DFT results

At the LAK on r2SCAN geometries level, a Ga atom (bonded to 4 O at 1.83 to 1.88 Å) (the higher in coupling of 2 such) in amorphous gallium-zinc oxide (1:1 Ga:Zn) (quenched, defect-free, sample ID 3) (remark: such values missed their lab check; a learned potential made the glass) shows a ⁷¹Ga quadrupolar coupling constant C_Q of 12.2 MHz.
According to LAK on r2SCAN geometries, a Ga atom (bonded to 4 O; 3.82 Å from the defect) at an O vacancy (charge +2; the missing O was bonded to 2 In and 1 Ga; nearest metals Ga at 2.4 Å, In at 2.4 Å, In at 2.4 Å, Zn at 3.0 Å and In at 3.6 Å) in In-Ga-Zn oxide (amorphous, 1:2:1 metal atomic ratio) (remark: such values missed their lab check; a learned potential made the glass) has a ⁷¹Ga quadrupolar coupling constant C_Q of 12.1 MHz.
At the r2SCAN level, a Ga atom (bonded to 4 O; 2.94 Å from the defect) at interstitial H (charge -1; as a hydroxyl; nearest metals In at 2.4 Å, In at 2.7 Å, In at 2.8 Å, Ga at 2.9 Å and In at 3.4 Å) in In-Ga-Zn oxide (amorphous, 10:1:1 metal atomic ratio) (remark: such values missed their lab check; a learned potential made the glass; the structure isn't a minimum in HSE06; it may ionize in a larger cell; metals trap two of the electrons, and in HSE06 such forms are almost never as stable as charge +1; includes a lasting rearrangement of the glass) shows a ⁷¹Ga quadrupolar coupling constant C_Q of -16.2 MHz and an electric field gradient asymmetry parameter of 0.43.
According to LAK on r2SCAN geometries, a Ga atom (bonded to 5 O; to 4 O without the defect; 2.91 Å from the defect) at interstitial H (charge +1; as a hydroxyl; nearest metals Ga at 2.3 Å, Ga at 2.8 Å, Ga at 2.9 Å, Zn at 2.9 Å and Ga at 3.1 Å) in amorphous gallium-zinc oxide (5:1 Ga:Zn) (remark: such values missed their lab check; a learned potential made the glass) has a ⁷¹Ga quadrupolar coupling constant C_Q of 21.0 MHz.
According to LAK on r2SCAN geometries, a Ga atom (bonded to 4 O; 3.60 Å from the defect) at an O vacancy with one H 2.4 Å away (charge -1; as H on metal; the missing O was bonded to 1 Ga and 3 Zn; the metals nearest to the vacant site are Zn at 1.6 Å, Ga at 1.8 Å, Zn at 2.0 Å, Zn at 2.5 Å and Zn at 3.5 Å) in amorphous Ga-Zn oxide (Ga:Zn = 1:2) (remark: such values missed their lab check; a learned potential made the glass; metals trap two of the electrons, and in HSE06 such forms are almost never as stable as charge +1) has a ⁷¹Ga quadrupolar coupling constant C_Q of 12.5 MHz.
At the r2SCAN with semicore states level, a Ga atom (bonded to 5 O at 1.86 to 2.05 Å) in In-Ga-Zn oxide (amorphous, 3:2:1 metal atomic ratio) (quenched, defect-free, sample ID 7) (remark: such values missed their lab check; a learned potential made the glass; the sign means little, as η is near 1) shows a ⁷¹Ga quadrupolar coupling constant C_Q of -14.5 MHz.
According to r2SCAN, a Ga atom (bonded to 4 O; 3.92 Å from the defect) at an O vacancy holding one H (charge +1; as H on metal; the missing O was bonded to 2 Ga and 1 Zn; nearest metals Ga at 1.9 Å, Ga at 1.9 Å, Zn at 2.3 Å, Zn at 3.6 Å and Zn at 3.7 Å) in In-Ga-Zn oxide (amorphous, 1:4:1 metal atomic ratio) (remark: such values missed their lab check; a learned potential made the glass; the sign means little, as η is near 1) has a ⁷¹Ga quadrupolar coupling constant C_Q of -24.8 MHz and an electric field gradient asymmetry parameter of 0.95.
At the r2SCAN level, a Ga atom (neighbours O at 1.81, 1.82, 1.82 and 1.90 Å; nearest metal Ga at 2.67 Å; 2.28 Å from the defect) at interstitial H (charge +1; as a hydroxyl; nearest metals Ga at 2.3 Å, In at 2.6 Å, Ga at 2.7 Å, In at 2.9 Å and In at 2.9 Å) in amorphous indium-gallium oxide (1:5 In:Ga) (remark: such values missed their lab check; a learned potential made the glass; the sign means little, as η is near 1) shows a ⁷¹Ga quadrupolar coupling constant C_Q of -20.4 MHz and an electric field gradient asymmetry parameter of 0.96.
According to HSE06 on r2SCAN geometries, a Ga atom (bonded to 4 O; 3.78 Å from the defect) at an O vacancy holding one H (charge +1; as H on metal; the missing O was bonded to 1 In and 2 Zn; nearest metals Zn at 1.7 Å, Zn at 1.7 Å, Zn at 2.8 Å, In at 3.0 Å and In at 3.3 Å) in In-Ga-Zn oxide (amorphous, 1:1:4 metal atomic ratio) (remark: such values missed their lab check; a learned potential made the glass; includes a lasting rearrangement of the glass) has a ⁷¹Ga quadrupolar coupling constant C_Q of 17.5 MHz.
According to LAK on r2SCAN geometries, a Ga atom (bonded to 4 O; to 5 O without the defect; 2.22 Å from the defect) at an O vacancy (charge +2; the missing O was bonded to 2 In and 1 Ga; nearest metals Ga at 2.2 Å, In at 2.5 Å, Ga at 2.5 Å, In at 2.9 Å and In at 3.5 Å) in amorphous In-Ga oxide (In:Ga = 1:2) (remark: such values missed their lab check; a learned potential made the glass) has a ⁷¹Ga quadrupolar coupling constant C_Q of 20.5 MHz.
According to HSE06 on r2SCAN geometries, a Ga atom (with a share of the trapped electrons; neighbours O at 1.92, 1.92 and 1.93 Å; nearest metal Zn at 2.54 Å; 1.42 Å from the defect) at an O vacancy with one H 2.5 Å away (charge -1; as H on metal; the missing O was bonded to 2 Ga and 1 Zn; the metals nearest to the vacant site are Ga at 1.4 Å, Zn at 1.6 Å, Ga at 2.9 Å, Ga at 3.4 Å and Zn at 3.4 Å) in In-Ga-Zn oxide (amorphous, 2:3:1 metal atomic ratio) (remark: such values missed their lab check; a learned potential made the glass; metals trap two of the electrons, and in HSE06 such forms are almost never as stable as charge +1) has a ⁷¹Ga quadrupolar coupling constant C_Q of -30.1 MHz and an electric field gradient asymmetry parameter of 0.60.
According to LAK on r2SCAN geometries, a Ga atom (neighbours O at 1.84, 1.88, 1.96, 1.96 and 2.02 Å; nearest metal Ga at 2.97 Å; 2.41 Å from the defect) at interstitial H (charge +1; as a hydroxyl; nearest metals Ga at 2.4 Å, Ga at 2.4 Å, Ga at 2.5 Å, Ga at 2.5 Å and Ga at 2.6 Å) in amorphous Ga$_{2}$O$_{3}$ (a-Ga$_{2}$O$_{3}$) (remark: such values missed their lab check; a learned potential made the glass) has a ⁷¹Ga quadrupolar coupling constant C_Q of 16.3 MHz and an electric field gradient asymmetry parameter of 0.66.
According to r2SCAN, a Ga atom (neighbours O at 1.84, 1.85 and 1.86 Å; H at 1.62 Å; nearest metal Zn at 2.95 Å; 1.62 Å from the defect) at an O vacancy holding one H (charge +1; as H on metal; the missing O was bonded to 1 In, 1 Ga and 1 Zn; nearest metals Ga at 1.9 Å, Zn at 2.2 Å, Zn at 2.7 Å, In at 3.0 Å and Ga at 3.7 Å) in amorphous In-Ga-Zn oxide (In:Ga:Zn = 2:1:2) (remark: such values missed their lab check; a learned potential made the glass) has a ⁷¹Ga quadrupolar coupling constant C_Q of -10.3 MHz and an electric field gradient asymmetry parameter of 0.64.
At the r2SCAN level, a Ga atom (bonded to 4 O; 3.47 Å from the defect) at an O vacancy (charge 0; the missing O was bonded to 1 In, 1 Ga and 1 Zn; nearest metals Ga at 1.6 Å, Zn at 1.6 Å, In at 1.9 Å, Ga at 3.5 Å and Ga at 3.6 Å) in amorphous InGaZnO$_{4}$ quenched at 3 K/ps (remark: such values missed their lab check; a learned potential made the glass) shows a ⁷¹Ga quadrupolar coupling constant C_Q of 19.0 MHz and an electric field gradient asymmetry parameter of 0.20.
According to HSE06 on r2SCAN geometries, a Ga atom (bonded to 6 O; to 5 O without the defect; 3.68 Å from the defect) at an O vacancy (charge +2; the missing O was bonded to 2 Ga and 1 Zn; nearest metals Zn at 1.7 Å, Ga at 2.2 Å, Ga at 2.6 Å, Ga at 3.1 Å and Zn at 3.1 Å) in amorphous gallium-zinc oxide (2:1 Ga:Zn) (remark: such values missed their lab check; a learned potential made the glass; includes a lasting rearrangement of the glass) has a ⁷¹Ga quadrupolar coupling constant C_Q of 26.7 MHz.
According to r2SCAN, a Ga atom (bonded to 4 O; 3.16 Å from the defect) at an O vacancy holding one H (charge -1; as H on metal; the missing O was bonded to 1 Ga and 3 Zn; nearest metals Ga at 1.6 Å, Zn at 1.8 Å, Zn at 2.1 Å, Zn at 2.7 Å and Ga at 3.2 Å) in amorphous gallium-zinc oxide (1:5 Ga:Zn) (remark: such values missed their lab check; a learned potential made the glass; metals trap two of the electrons, and in HSE06 such forms are almost never as stable as charge +1) has a ⁷¹Ga quadrupolar coupling constant C_Q of 16.4 MHz and an electric field gradient asymmetry parameter of 0.55.
At the HSE06 on r2SCAN geometries level, a Ga atom (neighbours O at 1.80, 1.80, 1.84 and 1.88 Å; nearest metal Ga at 2.92 Å; 2.58 Å from the defect) at interstitial H (charge +1; as a hydroxyl; nearest metals In at 2.5 Å, Ga at 2.6 Å, Zn at 2.6 Å, In at 2.6 Å and In at 2.7 Å) in amorphous In-Ga-Zn oxide (In:Ga:Zn = 3:1:1) (remark: such values missed their lab check; a learned potential made the glass) shows a ⁷¹Ga quadrupolar coupling constant C_Q of -27.8 MHz and an electric field gradient asymmetry parameter of 0.65.
According to r2SCAN, a Ga atom (bonded to 4 O; 2.92 Å from the defect) at interstitial H (charge -1; as H on metal; nearest metals In at 1.8 Å, In at 2.0 Å, Ga at 2.9 Å, In at 3.1 Å and In at 3.3 Å) in amorphous In-Ga oxide (In:Ga = 3:1) (remark: such values missed their lab check; a learned potential made the glass; usually not the lowest form at this charge) has a ⁷¹Ga quadrupolar coupling constant C_Q of 27.6 MHz and an electric field gradient asymmetry parameter of 0.43.
At the LAK on r2SCAN geometries level, a Ga atom (with a share of the trapped electrons; neighbours O at 1.86, 1.92 and 2.08 Å; nearest metal Zn at 2.40 Å; 2.67 Å from the defect) at an O vacancy holding one H (charge -1; as H on metal; the missing O was bonded to 3 In and 1 Ga; nearest metals In at 2.2 Å, In at 2.6 Å, Ga at 2.7 Å, In at 2.8 Å and In at 3.3 Å) in amorphous In-Ga-Zn oxide (In:Ga:Zn = 5:1:6) (remark: such values missed their lab check; a learned potential made the glass; it may ionize in a larger cell; metals trap two of the electrons, and in HSE06 such forms are almost never as stable as charge +1) shows a ⁷¹Ga quadrupolar coupling constant C_Q of 25.1 MHz and an electric field gradient asymmetry parameter of 0.22.
According to r2SCAN with semicore states, a Ga atom (bonded to 4 O at 1.79 to 1.88 Å) in amorphous indium-gallium oxide (1:1 In:Ga) (quenched, defect-free, sample ID 8) (remark: such values missed their lab check; a learned potential made the glass) has a ⁷¹Ga quadrupolar coupling constant C_Q of -21.0 MHz.
According to HSE06 on r2SCAN geometries, a Ga atom (bonded to 4 O; 3.86 Å from the defect) at an O vacancy (charge +2; the missing O was bonded to 2 In, 1 Ga and 1 Zn; nearest metals Zn at 2.2 Å, Ga at 2.3 Å, In at 2.5 Å, In at 2.5 Å and Ga at 3.2 Å) in amorphous In-Ga-Zn oxide (In:Ga:Zn = 4:1:1) (remark: such values missed their lab check; a learned potential made the glass; includes a lasting rearrangement of the glass) has a ⁷¹Ga quadrupolar coupling constant C_Q of 10.7 MHz.
According to LAK on r2SCAN geometries, a Ga atom (with a share of the trapped electrons; neighbours O at 1.88, 2.01, 2.02 and 2.04 Å; nearest metal Ga at 2.64 Å; 1.94 Å from the defect) at an O vacancy with one H 2.1 Å away (charge -1; as H on metal; the missing O was bonded to 2 Ga and 1 Zn; the metals nearest to the vacant site are Ga at 1.6 Å, Zn at 1.9 Å, Ga at 1.9 Å, Ga at 2.7 Å and Zn at 3.4 Å) in In-Ga-Zn oxide (amorphous, 2:1:1 metal atomic ratio) (remark: such values missed their lab check; a learned potential made the glass; it may ionize in a larger cell; metals trap two of the electrons, and in HSE06 such forms are almost never as stable as charge +1) has a ⁷¹Ga quadrupolar coupling constant C_Q of 20.7 MHz and an electric field gradient asymmetry parameter of 0.88.